Simulation summary

bare m-ZrO2(-111) surface, Cl atom (bonded to 2 Zr of the surface) of reacted SiCl4 (split into Cl3Si (on O and Zr) and Cl (on Zr)), adsorption density 0.75 nm⁻² by HSE06 ΔSCF on r2SCAN+rVV10 geometries (remark: its lab check passed, but had no case like this; other products may be lower) → EB(Cl 2p3/2) (adsorbate-free surface E_vac = 0, calibrated to one experimental line) 203.28 eV
CH3-terminated amorphous SiO2 (4.1 Si-CH3 nm⁻²), Cl atom (in ClF, which has no bond to the surface; bonded to F) of reacted ClF3 (split into ClF (with no bond to the surface), CH3F (with CH3 from the slab, with no bond to the surface) and F (on Si)), adsorption density 0.69 nm⁻² by PBEsol ΔSCF on r2SCAN+rVV10 geometries (remark: its lab check passed, but had no case like this; one small patch, and a learned potential made the glass; other products may be lower; less sure, as electrons probably drifted into a level that the hole pulls down; a charge-transfer final state, so the main line may lie higher) → EB(Cl 2p3/2) (adsorbate-free surface E_vac = 0, calibrated to one experimental line) 206.35 eV
bare Cu(111), Cl atom (bonded to Sb, and to Cu of the surface; one of 2 alike) of intact adsorbed SbCl3, coverage 1.14 per nm² by PBEsol ΔSCF on r2SCAN+rVV10 geometries (remark: its lab check passed, but had no case like this; at best metastable, as a reacted form is lower) → Fermi-referenced Cl 2p3/2 XPS binding energy calibrated to a single measured peak 198.50 eV
bare RuAl(110), Cl atom (in Cl3Ti; bonded to Ti, and to Ru of the surface; one of 3 alike) of reacted TiCl4 (split into Cl3Ti (on Al and Ru) and Cl (on Al and Ru)), coverage 1.00 per nm² by RPBE ΔSCF on r2SCAN+rVV10 geometries (remark: its lab check passed, but had no case like this; other products may be lower) → Fermi-referenced Cl 2p3/2 XPS binding energy calibrated to a single measured peak 198.74 eV